{"compound": "otherwise H-covered Si(110)", "system": "band of the Si-H stretch of SiH bonded to Ge and two Si (one mode per cell) at the reacting site before the step GeH3* → GeH* + H2(g) (at two bonded surface atoms (Ge-GeH3 and Ge-H)), 1.3 nm² cell", "method": "rev-vdW-DF2", "remark": "not checked against measurements", "IIR per cell (E ⊥ surface) [km/mol]": 8.4}
{"compound": "amorphous SiO2 with 4.1 OH per nm²", "system": "band of the skeletal bend at CH bonded to two C (mixed with the C-C stretch of CH bonded to two C; skeletal bend at C bonded to two C and Si; the highest in wavenumber of 3 such; one mode per cell) at the reacting site after the step O-H* + SiPh(OMe)3 → O-SiPh(OMe)2* + MeOH, 1.5 nm² cell", "method": "PBEsol", "remark": "not checked against measurements; one small patch, and a learned potential made the glass; the product may have lower forms", "IIR per cell (E ⊥ surface) [km/mol]": 8.3}